triclinic C$_{15}$H$_{12}$N$_2$OS (P$\bar{1}$) | r²SCAN+rVV10 shifted to the HSE06 gap | principal refractive index at 589 nm (41° from b): 1.73 | refractive index at 589 nm for light polarized at 47° to a: 2.01 | refractive index at 589 nm for light polarized at 53° to a: 2.11
monoclinic C$_8$H$_8$OS$_2$ (P2$_1$) | r²SCAN+rVV10 | stiffness coefficient c$_{46}$: 0.1 GPa